DFT results

## monoclinic HfO2(010) between TiN(001) electrodes with 3.7 more O per nm², O atom (bonded to 1 Ti at 1.97 Å and 3 Hf at 2.10 to 2.82 Å; 3.1 Å from the defect's centre; 2.1 Å into the monoclinic HfO2(010) from the electrode's outer plane) at an N vacancy (in the electrode's outer plane) in a stack
r2SCAN ΔSCF results
remark: atoms' shifts narrowly missed their lab check; one small model of the interface; the oxide's binding energies are probably too high
O 1s core-electron binding energy (CEBE) from the Fermi level, with one-line calibration to experiment: 530.50 eV

## clean Pt(111) surface, O atom (bonded to 3 Pt of the surface) of the adsorbed product of the step RuO4 → RuO3* + O*, adsorption density 0.94 nm⁻²
RPBE ΔSCF on r2SCAN+rVV10 geometries results
remark: its lab check passed, but had no case like this; the program warned about the relaxation's electronic state; the product may have lower forms
O 1s core-level binding energy (CLBE, Fermi-level reference, aligned to one measured peak): 530.05 eV

## hydroxylated monoclinic HfO2(-111) surface (2.3 terminal OH/nm², 2.3 bridging OH/nm²), O atom (bonded to H and C; donating an H bond to O) of intact adsorbed tBuCOOH, adsorption density 0.76 nm⁻²
r2SCAN ΔSCF on r2SCAN+rVV10 geometries results
remark: its lab check passed, but had no case like this; at best metastable, as a reacted form is lower
O 1s binding energy (referenced to the vacuum level of the adsorbate-free surface, calibrated to one measured line): 538.04 eV
O 1s binding energy shift relative to the substrate peak: 2.83 eV
initial-state contribution to the substrate-referenced oxygen 1s binding-energy shift: 1.44 eV
core-hole screening contribution to the O 1s BE shift relative to the substrate signal: 1.39 eV

## a-HfO2/a-SiO2 between TiN(001) electrodes with 1.7 extra O atoms per nm², mean line of the regular O atoms 3 to 5.5 Å from the metal in the amorphous HfO2 in a stack
LAK ΔSCF on r2SCAN geometries results
remark: one small model of the interface; the oxide's binding energies are probably too high
O 1s core-electron binding energy (CEBE) from the Fermi level, with one-line calibration to experiment: 531.40 eV

## clean (110)-oriented NiAl surface, O atom (in C3NiO3; bonded to C; O-C 1.14 Å) of reacted Ni(CO)4 (split into C3NiO3 (on Al and Ni) and CO (on Ni)), adsorption density 1.08 nm⁻²
r2SCAN ΔSCF on r2SCAN+rVV10 geometries results
remark: its lab check passed, but had no case like this; other products may be lower; a charge-transfer final state, so the main line may lie higher
O 1s core-level binding energy (CLBE, Fermi-level reference, aligned to one measured peak): 532.84 eV

## o-Hf0.5Zr0.5O2 layer with TiN(111) contacts on both sides and a surplus of 5.6 O atoms per nm², O atom (bonded to 2 Hf at 2.11 to 2.27 Å and 2 Zr at 2.19 to 2.23 Å; 2.6 Å from the defect's centre; 4.1 Å into the orthorhombic Hf0.5Zr0.5O2 from the electrode's outer plane that the polarization points away from) at interstitial H (2.2 Å into the orthorhombic Hf0.5Zr0.5O2 from the electrode's outer plane that the polarization points away from) in a stack
PBEsol ΔSCF on r2SCAN geometries results
remark: atoms' shifts narrowly missed their lab check; one small model of the interface; the oxide has a head-to-head domain wall; the oxide's binding energies are probably too high
O 1s core-electron binding energy (CEBE) from the Fermi level, with one-line calibration to experiment: 531.54 eV

## Si0.5Ge0.5(100)-(2×1), with one H on each dimer atom, O atom (bonded to 2 Si of the surface) of reacted RuO4 (split into O3Ru (on Ge and Si) and O (on Si)), coverage 0.82 per nm²
r2SCAN ΔSCF on r2SCAN+rVV10 geometries results
remark: its lab check passed, but had no case like this; one random arrangement of the alloy; other products may be lower
O 1s binding energy (referenced to the vacuum level of the adsorbate-free surface, calibrated to one measured line): 535.80 eV

## amorphous SiO2 with 4.1 Si-CH3 per nm², surface O atom (bonded to Si, and to Al of the adsorbate; 0.5 Å below the adsorbate-free surface's top heavy atom) beside reacted AlEt3 (split into C4H10Al (on O) and C2H5 (on Si)), coverage 0.69 per nm²
r2SCAN ΔSCF on r2SCAN+rVV10 geometries results
remark: its lab check passed, but had no case like this; one small patch, and a learned potential made the glass; other products may be lower
O 1s binding energy (referenced to the vacuum level of the adsorbate-free surface, calibrated to one measured line): 536.33 eV
O 1s binding energy shift relative to the substrate peak: -1.00 eV
initial-state contribution to the substrate-referenced oxygen 1s binding-energy shift: -0.82 eV
core-hole screening contribution to the O 1s BE shift relative to the substrate signal: -0.18 eV

## amorphous Al2O3 sandwiched between TaN(001) electrodes with 4.8 additional O atoms/nm², O atom (bonded to 4 Al at 1.87 to 2.01 Å; 3.8 Å into the amorphous Al2O3 from the electrode's outer plane) in a stack
PBEsol ΔSCF on r2SCAN geometries results
remark: atoms' shifts narrowly missed their lab check; one small model of the interface; the stack has a lower, rebuilt form; the oxide's binding energies are probably too high
O 1s core-electron binding energy (CEBE) from the Fermi level, with one-line calibration to experiment: 533.44 eV

## fluorinated hexagonal La2O3(0001), with 15.0 F per nm²
HSE06 ΔSCF on r2SCAN+rVV10 geometries results
remark: its lab check passed, but had no case like this; one of several forms of this termination; the surface is metastable, as it has a lower form; the substrate's O line converged slowly
oxygen 1s ionisation energy (interior line, approx. 6 Å below the surface, relative to vacuum, calibrated against a single measured line): 534.38 eV

## hydroxylated anatase TiO2(001) at a terminal OH coverage of 4.7 nm⁻², O atom (in C6H15O3Ti; bonded to H and Ti; accepting an H bond from O, donating an H bond to O) of the adsorbed product of the step O-Ti(OiPr)3* + H2O → O-Ti(OH)(OiPr)2* + iPrOH (earlier: Ti(OiPr)4 binds at O-H and loses OiPr as iPrOH), adsorption density 0.78 nm⁻²
HSE06 ΔSCF on r2SCAN+rVV10 geometries results
remark: its lab check passed, but had no case like this; the real surface's full reconstruction is left out; the product may have lower forms
O 1s binding energy (referenced to the vacuum level of the adsorbate-free surface, calibrated to one measured line): 536.82 eV
O 1s binding energy shift relative to the substrate peak: 1.06 eV

## NH2/NH-terminated a-Si3N4 (4.3 NH2 nm⁻², 4.3 NH nm⁻²), O atom (bonded to Ru, and to N of the surface) of intact adsorbed RuO4, adsorption density 0.86 nm⁻²
HSE06 ΔSCF on r2SCAN+rVV10 geometries results
remark: its lab check passed, but had no case like this; one small patch, and a learned potential made the glass; the surface is metastable, as it has a lower form; a bond of the surface opens; less sure, as electrons probably drifted into a level that the hole pulls down
O 1s binding energy (referenced to the vacuum level of the adsorbate-free surface, calibrated to one measured line): 536.22 eV

## hydroxylated (0001) slab of wurtzite ZnO (bridging OH: 5.6 nm⁻²), surface O atom (bonded to H and Zn, and to Ga of the adsorbate; donating an H bond to O; 0.4 Å above the adsorbate-free surface's top heavy atom) beside the adsorbed product of the step O-H* + GaMe3 → O-GaMe2* + CH4, adsorption density 0.92 nm⁻²
HSE06 ΔSCF on r2SCAN+rVV10 geometries results
remark: its lab check passed, but had no case like this; the slab has an unscreened polarization field; the slab's own field lowers the top's lines by roughly 0.2 eV against the substrate's; the product may have lower forms
O 1s binding energy (referenced to the vacuum level of the adsorbate-free surface, calibrated to one measured line): 534.39 eV
O 1s binding energy shift relative to the substrate peak: 1.27 eV

## Ru(0001) with a quarter monolayer of atomic oxygen adsorbed at hcp hollows in a (2×2) arrangement, surface O atom (bonded to 2 Ru, and to Ge of the adsorbate; 0.5 Å above the adsorbate-free surface's top heavy atom) beside reacted GeCl4 (split into Cl2Ge (on O and Ru) and 2 × Cl (on Ru)), adsorption density 0.99 nm⁻²
PBEsol ΔSCF on r2SCAN+rVV10 geometries results
remark: its lab check passed, but had no case like this; other products may be lower
O 1s core-level binding energy (CLBE, Fermi-level reference, aligned to one measured peak): 530.04 eV

## bare tetragonal SrTiO3(001), TiO2-ended
PBEsol ΔSCF on r2SCAN+rVV10 geometries results
remark: its lab check passed, but had no case like this; the real surface's full reconstruction is left out
oxygen 1s ionisation energy (interior line, approx. 4 Å below the surface, relative to vacuum, calibrated against a single measured line): 534.33 eV

## 4H-SiC(0001) with each outermost Si capped by one OH, surface O atom (bonded to H and Si, and to Zr of the adsorbate; donating an H bond to O; level with the adsorbate-free surface's top heavy atom; one of 2 alike) beside reacted Zr(NMe2)4 (turned into C8H26N4Zr (with H2 from the slab, on O)), adsorption density 1.02 nm⁻²
HSE06 ΔSCF on r2SCAN+rVV10 geometries results
remark: its lab check passed, but had no case like this; an idealized termination; other products may be lower
O 1s binding energy (referenced to the vacuum level of the adsorbate-free surface, calibrated to one measured line): 537.04 eV

## amorphous InGaZnO4 bearing 6.9 OH groups per square nanometer, surface O atom (bonded to H and 2 Zn; accepting an H bond from O; 1.8 Å below the surface's top heavy atom; one of 2 alike)
PBEsol ΔSCF on r2SCAN+rVV10 geometries results
remark: its lab check passed, but had no case like this; one small patch, and a learned potential made the glass; the surface is metastable, as it has a lower form
O 1s binding energy (referenced to the vacuum level, calibrated to one measured line): 536.49 eV
O 1s binding energy shift relative to the substrate peak: 1.84 eV

## monoclinic HfO2(010) between W(110) electrodes with 5.6 more O per nm², O atom (bonded to 3 W at 2.21 to 2.40 Å and 2 Hf at 2.29 to 2.36 Å; 1.5 Å into the monoclinic HfO2(010) from the electrode's outer plane) in a stack
LAK ΔSCF on r2SCAN geometries results
remark: atoms' shifts narrowly missed their lab check; one small model of the interface; the oxide's binding energies are probably too high
O 1s core-electron binding energy (CEBE) from the Fermi level, with one-line calibration to experiment: 531.16 eV

## m-HfO2(001) between two Ti3AlC(001) contacts, mean line of the regular O atoms 3 to 5.5 Å from the metal in the monoclinic HfO2(001) in a stack
r2SCAN ΔSCF results
remark: one small model of the interface; the oxide's binding energies are probably too high
O 1s core-electron binding energy (CEBE) from the Fermi level, with one-line calibration to experiment: 531.75 eV

## bare m-ZrO2(-111) surface, surface O atom (bonded to O and 3 Zr; 2.4 Å below the adsorbate-free surface's top heavy atom) beside reacted XeF2 (split into Xe (on Zr) and 2 × F (on Zr)), adsorption density 0.75 nm⁻²
HSE06 ΔSCF on r2SCAN+rVV10 geometries results
remark: its lab check passed, but had no case like this; other products may be lower
O 1s binding energy (referenced to the vacuum level of the adsorbate-free surface, calibrated to one measured line): 537.17 eV
O 1s binding energy shift relative to the substrate peak: 2.00 eV

## gaseous diethoxy(methyl)silane (SiHMe(OEt)2), O atom (bonded to C and Si; one of 2 alike), single molecule in vacuum
r2SCAN ΔSCF on r2SCAN+rVV10 geometries results
O 1s binding energy (referenced to the vacuum level, calibrated to one measured line): 537.61 eV
ΔBE(O 1s) vs. gas-phase H2O (reference O bonded to 2 H): -2.29 eV
initial-state term of ΔE_B(O 1s) relative to O attached to 2 H in H2O gas: -0.41 eV
O 1s final-state shift (screening part only) vs. O bonded to 2 H in H2O(g): -1.88 eV

## clean (110)-oriented RuAl surface, O atom (bonded to N, and to Ru of the surface) of intact adsorbed N2O, adsorption density 1.00 nm⁻²
PBEsol ΔSCF on r2SCAN+rVV10 geometries results
remark: its lab check passed, but had no case like this; at best metastable, as a reacted form is lower
O 1s core-level binding energy (CLBE, Fermi-level reference, aligned to one measured peak): 530.51 eV

## gaseous pentacarbonyliron (Fe(CO)5), O atom (bonded to C; the higher in binding energy of 2 such; one of 2 alike), single molecule in vacuum
PBEsol ΔSCF on r2SCAN+rVV10 geometries results
O 1s binding energy (referenced to the vacuum level, calibrated to one measured line): 540.33 eV
ΔBE(O 1s) vs. gas-phase H2O (reference O bonded to 2 H): 0.43 eV

## Si(100)-(2×1), with one Cl on each dimer atom, O atom (in C3H6O; bonded to C, and to Si of the surface) of reacted acetone (inserted into a surface Si-Si bond), coverage 0.85 per nm²
r2SCAN ΔSCF on r2SCAN+rVV10 geometries results
remark: other products may be lower
O 1s binding energy (referenced to the vacuum level of the adsorbate-free surface, calibrated to one measured line): 537.11 eV